- fluorinated monoclinic HfO2(001) surface with 7.6 bridging F atoms per nm², surface F atom (bonded to 2 Hf; 0.6 Å below the surface's top heavy atom; one of 4 alike): r²SCAN+rVV10 (remark: one of several forms of this termination; the surface is metastable, as it has a lower form) shortest F–Hf bond 2.12 Å, longest F-Hf bond distance 2.14 Å